Calculated properties

## RbAcSiO4 in P21/m
r2SCAN meta-GGA results
nearest neighbours (Si–O): 1.62 Å
nearest neighbours (Ac–O): 2.53 Å
nearest neighbours (Rb–O): 2.95 Å